{"formula": "CsK2InAs2", "sg": "No. 72", "xc": "r2SCAN+rVV10", "mean Bader basin volume (Cs) [Å³]": 41.6, "mean Bader basin volume (K) [Å³]": 26.0, "mean Bader basin volume (In) [Å³]": 22.7, "mean Bader basin volume (As) [Å³]": 49.1}
{"formula": "Sr2Ir2GaSi", "sg": "No. 99", "xc": "r²SCAN", "elastic constant (C11) [GPa]": 170, "elastic constant (C12) [GPa]": 46.2, "elastic constant (C13) [GPa]": 24.7, "elastic constant (C33) [GPa]": 32.3, "elastic constant (C44) [GPa]": 30.7, "elastic constant (C66) [GPa]": 73.4}
{"formula": "Ga2Te3", "sg": "No. 44", "xc": "r2SCAN+SOC", "valence spin splitting [meV]": 4, "valence spin splitting coefficient α [eV Å]": 0.23, "conduction spin splitting [meV]": 38}
{"formula": "Y4Ni3In16", "sg": "No. 123", "xc": "r²SCAN", "absorption of a small sphere in water (400 to 700 nm) [μm²/μm³]": 12, "absorption of a small sphere in water (700 to 1350 nm) [μm²/μm³]": 3.9}
{"formula": "HfTiCu", "sg": "No. 107", "xc": "r²SCAN", "electrons per atom (filled shells, Hf 5d)": 3.2, "band centre from the Fermi level (filled shells, Hf 5d) [eV]": -1.83, "electrons per atom (filled shells, Ti 3d)": 2.9, "band centre from the Fermi level (filled shells, Ti 3d) [eV]": -1.52, "electrons per atom (filled shells, Cu 3d)": 9.6, "band centre from the Fermi level (filled shells, Cu 3d) [eV]": -3.58}
{"formula": "VMnFeIr", "sg": "No. 216", "case": "193Ir Mössbauer spectrum", "xc": "r²SCAN", "isomer shift against Ir metal (Ir) [mm/s]": 1.63, "quadrupole splitting (Ir) [mm/s]": 0.00}
{"formula": "La5O4(TeO3)2Cl3", "sg": "No. 12", "xc": "r²SCAN", "hole mass (along b) [m_e]": 1.3, "hole mass (at 3° from a) [m_e]": 8.8}
{"formula": "CsAgTiO3", "sg": "C2/c", "xc": "r²SCAN", "formation energy [eV/atom]": -2.17}
{"formula": "Ba3Ni2Zn", "sg": "No. 62", "xc": "r²SCAN", "formation energy [eV/atom]": 0.03}
{"formula": "SrAu2Al5", "sg": "No. 71", "xc": "r²SCAN", "elastic constant (C11) [GPa]": 151, "elastic constant (C12) [GPa]": 58.9, "elastic constant (C13) [GPa]": 42.2, "elastic constant (C22) [GPa]": 166, "elastic constant (C23) [GPa]": 57.1, "elastic constant (C33) [GPa]": 171}
{"formula": "Nb3Fe8Ir", "sg": "No. 160", "xc": "r²SCAN", "electrons per atom (filled shells, Nb 4d)": 4.3, "band centre from the Fermi level (filled shells, Nb 4d) [eV]": -2.58, "electrons per atom (filled shells, Fe 3d)": 6.7, "band centre from the Fermi level (filled shells, Fe 3d) [eV]": -2.67, "electrons per atom (filled shells, Ir 5d)": 8.0, "band centre from the Fermi level (filled shells, Ir 5d) [eV]": -3.11}
{"formula": "Ba4CrNb3O12", "sg": "Im-3m", "xc": "r2SCAN+U", "colour CIELAB (L*)": 38, "colour CIELAB (a*)": -2, "colour CIELAB (b*)": -13, "colour CIELAB (C*)": 13}
{"formula": "L12 TiZn3", "xc": "r²SCAN", "unscreened plasma energy of free electrons [eV]": 3.85, "lowest plasmon [eV]": 14.44, "plasmonic quality −ε1/ε2 at 633 nm": 0.36, "sunlight absorbed by an opaque piece [%]": 44, "daylight through a 10 nm film [%]": 40, "mean interband ε2 from 800 to 2500 nm": 42}
{"formula": "Rb2MgNiF6", "sg": "No. 123", "xc": "r2SCAN+U shifted to the HSE06 gap", "refractive index at 589 nm (across c)": 1.50, "refractive index at 589 nm (along c)": 1.51}
{"formula": "Ba2Pd2Au", "sg": "No. 71", "xc": "r²SCAN", "plasma frequency [eV]": 3.20, "rms Fermi velocity [×10⁵ m/s]": 4.88, "resistivity times mean free path [×10⁻¹⁶ Ω m²]": 26.0, "lowest plasma frequency [eV]": 2.20, "highest plasma frequency [eV]": 3.63, "resistivity times mean free path along best axis [×10⁻¹⁶ Ω m²]": 19.9}
{"formula": "K2LiIrF6", "sg": "No. 225", "xc": "r²SCAN", "mean electron effective mass [m_e]": 3.00}